Computed values

compound & case & functional & remark & E$_{bind}$(H) referenced to H interstitial 4.9 Å deep in GaN, E$_F$ at valence-band maximum of GaN, positive for binding [eV] & binding energy of H (positive for bound) referenced to the H interstitial 4.9 Å deep in GaN, E$_F$ at midgap of GaN [eV] & dissociation energy to interstitial H 4.9 Å inside the GaN, Fermi level at the bottom of the GaN conduction band [eV] \\
\hline
an N dangling bond (backed by three Ga) with added H near the interface of Si3N4 on the polar faces of GaN & 1.1 Å into the GaN from interface 2, the N face, (000-1), of GaN against Si3N4 & HSE06 & one site in one model; a lower structure may be missing; not checked against measurements & 1.19 & 2.55 & 2.55 \\